{"compound": "zinc titanium nitride", "space_group": "Pna2_1", "system": "(010) slab, 9.7 Å film", "method": "r2SCAN+rVV10", "ionization potential [eV]": 4.64}
{"compound": "AgBS2", "system": "film with its surfaces parallel to the (100) planes, about 13 Å thick (on the ordered crystal's own axes)", "method": "PBEsol+D3(BJ)", "ionization potential [eV]": 5.71}
{"compound": "BaLaNO", "space_group": "Pca21", "system": "(010) surface, 8.6 Å film", "method": "vdW-DF-cx", "ionization potential [eV]": 1.10}
{"compound": "YScInN3", "space_group": "P4/nmm", "system": "(001) surface, 13.9 Å film", "method": "DFT (PBEsol)", "ionization potential [eV]": 3.17}
{"compound": "CdHg2S3", "space_group": "Cc", "system": "(010) slab, 18.6 Å film", "method": "PBEsol+D3(BJ)", "ionization potential [eV]": 5.57}
{"compound": "CaSn2Se3", "space_group": "C2/m", "system": "(010) slab, 19.0 Å film", "method": "DFT-LDA", "ionization potential [eV]": 5.11}
{"compound": "lithium aluminum hydride", "space_group": "I4_1/a", "system": "(001) slab, 13.0 Å film", "method": "rev-vdW-DF2", "ionization potential [eV]": 6.78}
{"compound": "CsAu2P", "space_group": "Cmcm", "system": "(010) slab, 14.4 Å film", "method": "GAM", "ionization potential [eV]": 3.11}